Calculated properties

Q: What does r2SCAN give for Co2LaZn3 in Pmma?
A: The volume is 17 Å3/atom.